First-principles data

When the neutral indium vacancy (4-fold site) in Ga4In7Sr3 in P-1 (pure-element reservoirs, 28-atom supercell) is calculated with MACE-MPA-0 (machine-learned potential), the formation energy is 0.34 eV.

When a neutral Sr vacancy (site 2 of 2) in Sr3NbAl2O9 in P-3m1 (45-atom cell, from the pure elements) is calculated with optB86b-vdW (remark: doubtful: it includes the strain energy of another functional's geometry), the formation energy is 9.08 eV.

We ran DSH on a chromium substitutional on boron in BMg3N3 in P6_3/mmc (on 1 of 8 sublattice sites) and found that its calculated widest gap near the Fermi level is 2.134 eV, its calculated gap between filled and empty levels is 2.134 eV and its net spin moment of the cell is 3 μB.

We ran PBE0-1/3 on N substituting for O in LuAlB2O6 in R-3 (1 in 24) (remark: doubtful) and found that its calculated widest gap near the Fermi level is 5.222 eV.

We ran r²SCAN+D3(BJ)-ATM on As2Pd8Sn in P-1 and found that its volume is 15.7 Å³/atom.

We ran HSE06 on Ag2Ca3F8 in P2/m and found that its calculated band gap is 4.40 eV.

When Ga7As2Sb5 in Cm is calculated with r2SCAN, the lattice constant a is 7.361 Å, the lattice constant b is 4.250 Å and the lattice constant c is 24.39 Å.

We ran PBEsol on a (10-10) thin film of GaLa6Sb2 (about 15 Å thick, orientation given in the ordered crystal's axes, with lutetium in place of the outermost lanthanum) and found that its calculated band gap is 0.00 eV.

We ran optB88-vdW on Nb3Rh in Fm-3m and found that its density of states within about 0.2 eV of the Fermi level is 0.682 states/eV per atom and its mean Fermi velocity is 3.704 10⁵ m/s.

When the neutral copper vacancy in AgCuGeHgSe4 in I-4 (cell size N_atoms = 32) is calculated with r²SCAN+D3(BJ)-ATM, the calculated gap between filled and empty levels is 0.000 eV.

When Hf substituting for Zr in Zr2MoGe2 in P4/mbm (1 in 12) is calculated with optB88-vdW, the density of states within about 0.4 eV of the Fermi level is 0.397 states/eV per atom.

When SrPdZnGa2 in I-4m2 is calculated with HSE06, the density of states within about 0.2 eV of the Fermi level is 0.444 states/eV per atom.

We ran HSE06 on the (110) facet of Ca3Ge2Sr in Pmc2_1 (8.5-Å-thick slab) and found that its calculated band gap is 0.42 eV.

When S3SiSr in Pm-3m is calculated with PBEsol, the volume is 19.7 Å³/atom.

We ran LDA on a two-dimensional crystal of Ga4S3Te in Cm (1 ML) (remark: doubtful) and found that its ionization potential is 5.31 eV.

We ran HSE06 on a germanium substitutional on silicon in AlMnSi in I4mm (on 1 of 16 sublattice sites) and found that its calculated widest gap near the Fermi level is 1.997 eV and its calculated gap between filled and empty levels is 1.997 eV.